[r²SCAN+rVV10] K5CoO2S in #123: valence-band separation Ev1 − Ev2 within the VBM spin channel = 0.01 eV
[DFT (r2SCAN)] Gd3ONS2 in C2/m: valence-band separation Ev1 − Ev2 within the VBM spin channel = 0.00 eV
[r²SCAN+U] BaZnVF7 in #14: valence-band separation Ev1 − Ev2 within the VBM spin channel = 0.00 eV, splitting between the highest spin-up and highest spin-down valence states = 2.16 eV
[r²SCAN+U] AgCoPO4 in #2: valence-band separation Ev1 − Ev2 within the VBM spin channel = 0.05 eV
[r²SCAN+rVV10] CsTcHBr6 in P-1: valence-band separation Ev1 − Ev2 within the VBM spin channel = 0.05 eV
[DFT (r2SCAN)] Ba7EuIr2O12 in R32: valence-band separation Ev1 − Ev2 within the VBM spin channel = 0.00 eV
[r²SCAN+U] Li4Mn5O10 in #2: valence-band separation Ev1 − Ev2 within the VBM spin channel = 0.05 eV
[r²SCAN+rVV10] CsLi2OsBr8 in #2: valence-band separation Ev1 − Ev2 within the VBM spin channel = 0.00 eV
[DFT (r2SCAN)] K2RuCl4F2 in #12: valence-band separation Ev1 − Ev2 within the VBM spin channel = 0.56 eV
[r²SCAN+U] Y2MgCrO6 in P-1: valence-band separation Ev1 − Ev2 within the VBM spin channel = 0.02 eV
[r²SCAN+U] BaYCuCoO5 in #99: valence-band separation Ev1 − Ev2 within the VBM spin channel = 0.81 eV
[r²SCAN+rVV10] Rb2AgBr3Cl in #38: valence-band separation Ev1 − Ev2 within the VBM spin channel = 0.86 eV
[DFT (r2SCAN)] CuCdPdO4 in #74: valence-band separation Ev1 − Ev2 within the VBM spin channel = 0.00 eV
[r²SCAN+rVV10] Nb3AtBr7 in #156: valence-band separation Ev1 − Ev2 within the VBM spin channel = 0.60 eV
[r²SCAN+U] TlCeIn2Br6 in R3: valence-band separation Ev1 − Ev2 within the VBM spin channel = 0.24 eV, splitting between the highest spin-up and highest spin-down valence states = 0.23 eV
[r²SCAN+U] Li3Co3FeO8 in #12: valence-band separation Ev1 − Ev2 within the VBM spin channel = 0.00 eV
[r²SCAN+U] TlFeSbF6 in #1: valence-band separation Ev1 − Ev2 within the VBM spin channel = 1.47 eV, splitting between the highest spin-up and highest spin-down valence states = 1.23 eV
[r²SCAN+U] MnSnWO6 in #163: valence-band separation Ev1 − Ev2 within the VBM spin channel = 0.15 eV
[DFT (r2SCAN)] Bi6NpO12 in #148: valence-band separation Ev1 − Ev2 within the VBM spin channel = 0.15 eV, splitting between the highest spin-up and highest spin-down valence states = 0.13 eV
[DFT (r2SCAN)] Ba2Cm(BO3)2Cl in #11: valence-band separation Ev1 − Ev2 within the VBM spin channel = 0.34 eV
[r²SCAN+U+rVV10] CsFeI4 in #14: valence-band separation Ev1 − Ev2 within the VBM spin channel = 0.00 eV
[r²SCAN+rVV10] Rb3Pb2NpS6 in C2/m: valence-band separation Ev1 − Ev2 within the VBM spin channel = 0.14 eV
[r²SCAN+U] MnPtO4 in P21/c: valence-band separation Ev1 − Ev2 within the VBM spin channel = 0.22 eV
[DFT (r2SCAN)] Na2CuPd2O6 in C2/m: valence-band separation Ev1 − Ev2 within the VBM spin channel = 0.50 eV